hexagonal TaNb₂CN₂ (#187), V_{C}[0] defect, +1.5% biaxial strain in the (0001) plane of the ordered structure, 24-atom supercell / GGA-PBEsol / density of electronic states g(E) within roughly 0.4 eV on either side of the Fermi level 0.345 states/eV per atom
orthorhombic Y₃Ag₂AuMg₃ (#38) / r2SCAN meta-GGA / density of electronic states g(E) within roughly 0.4 eV on either side of the Fermi level 0.812 states/eV per atom
CaAg2P2 (I4/mmm), neutral P vacancy, 25-atom cell / GGA-PBE / density of electronic states g(E) within roughly 0.4 eV on either side of the Fermi level 0.261 states/eV per atom
WRh3 (P63/mmc), neutral W vacancy, under +1% of biaxial strain in the (0001) plane, 24-atom cell / AM05 / density of electronic states g(E) within roughly 0.4 eV on either side of the Fermi level 0.900 states/eV per atom